r2SCAN meta-GGA run on YAl3N4 (Cm), Nb on the Y site, atomically ordered alloy (remark: this charge state isn't settled) finished: niobium Bader net charge at a total defect charge of 0 = 1.69 e